DFT results

Calculations on interstitial Rh in wurtzite GaN (P63mc) (charge +1, spin 1, about C3v symmetry, nucleus: Ga with 4 N at 1.92 to 1.94 Å, 4.12 Å from the atom with the most spin, mean of 3 alike) with DD-PBE0 on HSE06 geometries yield a ⁶⁹Ga quadrupolar coupling constant C_Q of 5.30 MHz and a spin density integrated over the atom's Voronoi cell of 0.021 electrons.